Ta2SnSi3C6 (P1), on the lattice of Ge2SnSi3C6 by r2SCAN => average nearest-neighbor distance ⟨d$_{NN}$⟩ 1.760 Å, average distance from the Ta site to its 3 nearest neighbors 2.109 Å
hexagonal barium gold germanide (BaAu$_2$Ge) (P6$_3$/mmc, hexagonal), cell parameters taken from BaNi$_2$Ge by r2SCAN => average nearest-neighbor distance ⟨d$_{NN}$⟩ 2.663 Å, average distance from the Au site to its 6 nearest neighbors 2.707 Å